Within r2SCAN+D3(BJ), monoclinic In$_2$TeSe in P2/m is found to have a bulk modulus B of 23 GPa.
Within PET-OMat-S (machine-learned potential), orthorhombic SrScCuSeTe$_2$ in Cmcm is found to have a bulk modulus B of 46 GPa.